Computed values

Q: What does PBE give for Ti-site Al in GeO4Ti [#30] (1 out of 4)?
A: The lattice constant a is 4.884 Å, the lattice constant b is 4.466 Å, the lattice constant c is 5.447 Å, the mean distance from the doped site to its 6 nearest neighbours is 1.936 Å and the change in volume per atom is -1.297 %.

Q: What does r2SCAN+D3(BJ) give for a sheet of CuI [P4/nmm] (3 layers)?
A: The mean electron mass is 0.26 m_e.